Computed values

Langmuir–Hinshelwood step CH* + O* → C* + OH* on Ru(10-11) by RPBE//rev-vdW-DF2 => barrier height from the separately adsorbed reactants 1.91 eV
Ba-substituted perovskite SrTiO₃ (3 Ba on Sr sites per 4 formula units), lowest arrangement found, (110) film clamped to the lattice of SrRuO3, space group Pmm2 by DD-PBE0 on r2SCAN+rVV10 geometries (remark: not checked against measurements; for one orientation of the dopants) => calculated bandgap energy 3.47 eV